| crystal | symmetry | theory | remark | enthalpy of formation [eV per atom] | lab value |
|---|---|---|---|---|---|
| hexagonal Zr3Mn3Sn2 | #187 | revTPSS | doubtful: it includes the strain energy of another functional's geometry | -0.1 | - |
| monoclinic ordered SnCd2Se1.5Te1.5 | #8 | MACE-MPA-0 (machine-learned potential) | - | -0.4 | - |
| tetragonal Sr2AgInO4 | #123 | MACE-MPA-0 (machine-learned potential) | - | -1.9 | - |
| hexagonal ordered W0.5Mo0.5S2 | #187 | DFT-PBE | doubtful: it includes the strain energy of another functional's geometry | -0.9 | - |
| hexagonal BiAlO3 | #194 | DFT-r2SCAN | - | -2.1 | - |
| orthorhombic YScBN3 | #44 | DFT-PBEsol | - | -0.9 | - |
| In2SbAs | F-43m | PET-OMat-S (machine-learned potential) | - | -0.2 | - |
| chalcopyrite-type copper indium ditelluride | - | PET-MAD-S 1.6 (machine-learned potential) | - | -0.4 | formation enthalpy = -107.1 kJ/mol |
| rhombohedral ordered Sn0.5Ge0.25Si0.25O2 | #160 | DFT-r2SCAN | - | -1.8 | - |
| rhombohedral Hf3Si3N8 | #146 | PET-MAD-S 1.6 (machine-learned potential) | - | -1.3 | - |
| Ba2MnCoO6 | P4/mmm | DFT-PBE | doubtful: it includes the strain energy of another functional's geometry | -2.0 | - |
| ZrSi5N8 | I-4 | PET-OMat-S+D3(BJ) (machine-learned potential) | - | -1.1 | - |